First-principles data

the first intermediate in the cleavage of the In–N bond of the InN cluster model InCl2(H2O)-NHIn(OH)2(H2O) by H3PO4 in aqueous solution (3 further explicit waters, etchant at 1 mol/L, a path on which the metal first binds the new group; at this point: with the bond whole and a new group other than water on the metal) was studied in B3LYP-D4/C-PCM, where its In–N distance to the leaving group equals 2.208 Å.